Simulation summary

We ran r²SCAN on Ge9Sn [I-4m2, No. 119] and found that its density of states within about 0.4 eV of the Fermi level is 0.030 states/eV per atom.

We ran GGA-PBEsol on the (110) surface of MnFeS3 [P21/m] (11.2 Å film) (remark: doubtful) and found that its theoretical band gap is 0.00 eV.

We ran PET-MAD-S 1.6 (machine-learned potential) on Pd5Zr3 [P4/mmm, No. 123] (remark: without LO-TO splitting) and found that its highest zone-center phonon frequency is 198 cm⁻¹.

When CuAgAl2S2Te2 [P1] is calculated with GAM, the volume is 25.8 Å³ per atom.

We ran r²SCAN on gold replacing copper (Au_Cu) in chalcopyrite BCuS2 (1/8 substitution) and found that its substitution energy is 1.55 eV.

When a (11-20) slab of HgS2Sn [R-3m, No. 166] (7.3 Å thick layer) is calculated with r²SCAN, the electron affinity is 4.01 eV.

When Nb2Fe [I4/mmm] is calculated with GGA-PBEsol, the lattice constant a is 3.109 Å and the lattice constant c is 9.461 Å.

We ran mBEEF on platinum replacing cobalt (Pt_Co) in CoSi2Ta2 [C2/m, No. 12] (1/6 substitution) and found that its density of states within about 0.4 eV of the Fermi level is 0.457 states/eV per atom.

When La2Pt3Si4V [P-4m2, No. 115] is calculated with HSE, the density of states within about 0.4 eV of the Fermi level is 0.339 states/eV per atom, the spin polarisation near the Fermi level is -5.23 % and the largest spin moment on one atom is 2.369 μB.

We ran HSE on a neutral C vacancy (site 2 of 3) in GeSi5C5Sn [P2] (24-atom cell) and found that its theoretical gap between filled and empty levels is 0.000 eV.

We ran PBEsol+SOC on bismuth replacing manganese (Bi_Mn) in Ca2MnO3 [P-3m1, No. 164] (1/4 substitution) (remark: doubtful: the moment doesn't fit the electron count, so bands are partly filled on this k-mesh) and found that its net spin moment of the cell is 14.89 μB, its largest spin moment on one atom is 4.400 μB and its largest orbital moment on one atom, in size is 0.006 μB.

When P4SbY5 [R-3m, No. 166] is calculated with GGA-PBEsol, the lowest optical phonon at the zone centre (negative if imaginary) is 71.79 cm⁻¹.